Simulation summary

* wurtzite BeTe [P63mc], Ag on Be's site: r2SCAN, against HSE06's band edges Ag acceptor binding energy measured from the VBM 0.16 eV, deepest defect level measured from the nearest band edge 0.16 eV
* orthorhombic BaSiS3 [Pnma], Ag atom occupying a Ba lattice site: r2SCAN, against HSE06's band edges Ag acceptor binding energy measured from the VBM 0.84 eV, deepest defect level measured from the nearest band edge 0.84 eV